{"formula": "trigonal Ti3MoGa2", "sg": "P-3m1, #164", "xc": "PBEsol", "shear modulus [GPa]": 75, "Young's modulus [GPa]": 195}
{"formula": "triclinic RbTlS4", "sg": "P1, #1", "xc": "r2SCAN+rVV10", "density [g/cm³]": 4.06, "energy above competing phases [meV/atom]": 33, "cohesive energy [eV/atom]": 3.07}
{"formula": "monoclinic La3ScO6", "sg": "P21/c, #14", "xc": "r²SCAN", "density [g/cm³]": 6.07, "energy above competing phases [meV/atom]": 87, "cohesive energy [eV/atom]": 6.96}
{"formula": "Zn4SeS3", "sg": "P-43m", "xc": "HSE06", "calculated least direct gap [eV]": 3.08, "calculated band gap with spin-orbit coupling [eV]": 3.02}
{"formula": "RbZnScSe3", "sg": "Cmcm", "xc": "HSE06", "calculated band gap [eV]": 2.6}
{"formula": "orthorhombic PtSiS", "sg": "Pca21, #29", "xc": "HSE06", "calculated least direct gap [eV]": 2.41, "calculated band gap with spin-orbit coupling [eV]": 1.89, "density [g/cm³]": 8.79, "energy above competing phases [meV/atom]": -53}
{"formula": "rhombohedral RbNdSe2", "sg": "R-3m, #166", "xc": "r2SCAN+rVV10", "remark": "4f moments left out", "magnetic moment [μB/atom]": 0.0}
{"formula": "Ag7Cu(P2O7)4", "sg": "C2", "xc": "HSE06, on the structure from r2SCAN", "electronic permittivity": 4.33}
{"formula": "rhombohedral Sc8CN3", "sg": "R-3m, #166", "case": "interstitial selenium", "xc": "r²SCAN", "binding energy of one added Se atom [eV]": 2.87, "volume that one added Se atom takes up [Å³]": 20.8, "change of the cell's net moment with one Se atom added [μB]": 0.00}
{"formula": "hexagonal BaHfSi3O9", "sg": "P-6c2, #188", "xc": "HSE06", "calculated least direct gap [eV]": 6.67}
{"formula": "Tl9HoTe6", "sg": "I4/m", "case": "(100) surface", "xc": "r2SCAN+rVV10", "remark": "perhaps lowered by a distortion", "surface energy [J/m2]": 0.3}
{"formula": "tetragonal Y2CuIn8", "sg": "P4/mmm, #123", "xc": "r²SCAN", "formation energy [eV/atom]": -0.4}